Computed values

| crystal | space group | method | result |
|---|---|---|---|
| C₈H₈ClN₃O₅Ru | P-1, #2 | r2SCAN+rVV10 | electric field gradient Vzz at Ru 7.23 ×10²¹ V/m²; ηQ(Ru) 0.91; magnitude of CQ(Ru) 80.4 MHz; Ru NQR frequency ν_NQR (highest line) 21.6 MHz; electric field gradient Vzz at Cl 15.2 ×10²¹ V/m²; ηQ(Cl) 0.07 |
| CoMnPa2O8 | I-4 | DFT-HSE06 | largest magnitude of the magnetisation integrated over one Mn-centred atomic sphere 3.25 Bohr magnetons; largest magnitude of the magnetisation integrated over one Co-centred atomic sphere 2.99 Bohr magnetons; largest magnitude of the magnetisation integrated over one O-centred atomic sphere 0.14 Bohr magnetons |